First-principles data

At the PBE0-D3(BJ) on r2SCAN+rVV10 geometries level, the reaction Si-OH + H2O → Si-OH + H2O of one molecule with one Si-OH bond in amorphous SiO2 with one OH group to six Si (modelled as Si36O75H6) (at one 1.62 Å bond picked as typical, with the attacked Si bonded to 4 O, and the leaving O to 1 H and 1 Si at an angle of 118° to the bond) (remark: the glass is a bond-switching model; the highest of 2 saddles) shows a calculated gap of the cell at Γ (at the transition state) of 7.75 eV.

At the binary-encounter-Bethe (BEB) theory on Hartree-Fock orbitals with an ωB97M-V threshold level, gaseous Ru(EtCp)Me(CO)2 (name: dicarbonyl(ethylcyclopentadienyl)(methyl)ruthenium) (remark: not checked against measurements; Hartree-Fock's electronic state may differ from DFT's) shows an electron-impact ionization rate coefficient (Maxwellian electrons, kT = 2 eV) of 8e-16 m³/s, an electron-impact ionization rate coefficient (Maxwellian electrons, kT = 3 eV) of 5.6e-15 m³/s, an electron-impact ionization rate coefficient (Maxwellian electrons, kT = 5 eV) of 3.5e-14 m³/s and an electron-impact ionization rate coefficient (Maxwellian electrons, kT = 10 eV) of 1.8e-13 m³/s.